{"formula": "AlN (0001) face with adsorbed fluorine (F/top-layer Al atomic ratio = 0.75)", "case": "surface Al atom (bonded to F and 3 N; 1.7 Å below the adsorbate-free surface's top heavy atom; one of 5 alike) beside intact adsorbed SiH2Cl2, coverage 1.00 per nm²", "xc": "r2SCAN ΔSCF on r2SCAN+rVV10 geometries", "remark": "its lab check passed, but had no case like this; the slab has an unscreened polarization field; at best metastable, as a reacted form is lower; a bond of the surface opens", "final-state (screening) part of the Al 2p3/2 shift (relative to the substrate's own line) [eV]": 0.43}